First-principles data

H2 adsorbed on the Mo (321) facet
functional: rev-vdW-DF2
d(H_ads–Mo_surf), shortest: 1.91 Å
H–H bond length in the adsorbate: 0.88 Å